Computed values

DFT-LDA run on Cu3Au-type Cu₃Pt, Zn-for-Pt substitution, site fraction 1/8 finished: density of states within about 0.4 eV of the Fermi energy = 0.348 states/eV per atom